First-principles data

With PBEsol, we obtain for the (010) facet of orthorhombic Cd₂SeTe₂Zn in Cmc2₁ (3.8 Å thick) a surface energy σ of 0.2 J m-2.
With LDA, we obtain for the (100) facet of tetragonal P₄Pd₂Sr in I4/mmm (6.9 Å thick) (remark: doubtful: it includes the strain energy of another functional's geometry) a surface energy σ of 0.8 J m-2.
With SevenNet-0 (machine-learned potential), we obtain for the (101) facet of tetragonal AuIn₄Rh in P4/mmm (11.1 Å thick) a surface energy σ of 0.5 J m-2.
With PBEsol, we obtain for the (110) facet of cubic B₆Sr in Pm3̄m (11.8 Å thick) a surface energy σ of 3.1 J m-2.
With HSE06, we obtain for the (100) surface of Sr4PbSe5 in I4/m (14.7 Å film) a surface energy σ of 0.5 J m-2.
Calculations on the (001) surface of V2CuGa in P21/m (8.3 Å film) with vdW-DF3-opt1 (remark: doubtful: it includes the strain energy of another functional's geometry) yield a surface energy σ of 1.3 J m-2.
Calculations on the (001) facet of monoclinic CrP₄ in C2/c (7.9 Å thick) with r²SCAN (remark: doubtful) yield a surface energy σ of 0.5 J m-2.
Calculations on the (100) facet of orthorhombic CrTa₅ in Cmmm (9.2 Å thick) with HSE06 (remark: doubtful: it includes the strain energy of another functional's geometry) yield a surface energy σ of 2.6 J m-2.
Calculations on the (110) facet of tetragonal IrO₄Ti in I4₁md (9.3 Å thick) with SevenNet-0 (machine-learned potential) yield a surface energy σ of 0.9 J m-2.
Calculations on the (110) facet of tetragonal CoIrMo₂ in P4/mmm (5.7 Å thick) with HISS (remark: doubtful: it includes the strain energy of another functional's geometry) yield a surface energy σ of 3.7 J m-2.
With AM05, we obtain for the (010) surface of Ti2Mo3Si4 in P21/c (13.2 Å film) (remark: doubtful: it includes the strain energy of another functional's geometry) a surface energy σ of 2.5 J m-2.
Calculations on the (010) facet of monoclinic GeHf₂NiSi in C2/m (5.8 Å thick) with PBEsol yield a surface energy σ of 2.5 J m-2.
Calculations on the (100) facet of tetragonal Au₂BiPd₂ in P4/mbm (10.8 Å thick) with r2SCAN+SOC (remark: doubtful: it includes the strain energy of another functional's geometry) yield a surface energy σ of 1.0 J m-2.
Calculations on the (010) surface of CeSi in Pnma (5.8 Å film) with PBEsol yield a surface energy σ of 1.2 J m-2.
With PBEsol, we obtain for the (111) facet of L12 Pd₃Y in Pm3̄m (11.7 Å thick) a surface energy σ of 1.6 J m-2.
With PBEsol, we obtain for the (010) facet of monoclinic GaRhZn₂ in P2₁/m (6.2 Å thick) a surface energy σ of 1.3 J m-2.
With PET-OMat-S (machine-learned potential), we obtain for the (110) surface of Fe2Pd8Sb in C2/m (7.6 Å film) a surface energy σ of 1.5 J m-2.
Calculations on the (110) facet of tetragonal Co₂TaTi in P4/mmm (4.0 Å thick) with EAM (force field) yield a surface energy σ of 2.0 J m-2.
Calculations on the (100) facet of monoclinic Cr₂N₅Zr₃ in C2/m (4.4 Å thick) with HSE06 (remark: doubtful: it includes the strain energy of another functional's geometry) yield a surface energy σ of 2.2 J m-2.
With r²SCAN, we obtain for the (100) facet of tetragonal PdSi₃Sr in I4mm (4.3 Å thick) a surface energy σ of 0.9 J m-2.
With PBEsol, we obtain for the (112̄0) facet of rhombohedral AlBa₂Zn in R3m (4.5 Å thick) a surface energy σ of 0.5 J m-2.
With r²SCAN, we obtain for the (001) facet of pyrite-type FeTe₂ (15.4 Å thick) a surface energy σ of 0.8 J m-2.
With HSE06, we obtain for the (010) surface of BaPd2SnSb in P21/m (4.7 Å film) (remark: doubtful: it includes the strain energy of another functional's geometry) a surface energy σ of 0.7 J m-2.
With r²SCAN, we obtain for the (100) facet of tetragonal Ag₂NiO₂Se₂Sr₂ in I4/mmm (7.9 Å thick) a surface energy σ of 0.9 J m-2.